We ran r2SCAN on Sc3S2 (R-3m, #166) and found that its c-axis resistivity–mean free path product is 20.51 10⁻¹⁶ Ω m².
When PdAgC2 (R-3m) is calculated with PBEsol+DMFT, the maximum dynamically screened moment of a d shell in the paramagnetic state is 0.043 Bohr magnetons, the largest unscreened (instantaneous) d-shell local moment is 0.967 Bohr magnetons and the mass enhancement m*/m is 1.006.
We ran r2SCAN on ordered In0.5Al0.5Sb (P-4m2, #115) (+2% biaxial strain in the (001) plane) and found that its energy relative to the unstrained structure is 5.755 meV atom⁻¹ and its mean in-plane stress (negative in compression) is 1.396 GPa.
When TaRuNiCu (Pmmm, #47) is calculated with HSE06, the density of states N(E) averaged over approximately E_F ± 0.2 eV is 0.139 states/eV per atom, the Hill shear modulus is 107.5 GPa, the isotropic Young's modulus in the Voigt–Reuss–Hill (VRH) scheme is 280.2 GPa, the ν_VRH is 0.303, the longitudinal sound velocity v_l (polycrystalline) is 5.461 km s⁻¹ and the S-wave velocity of the polycrystalline material is 2.904 km s⁻¹.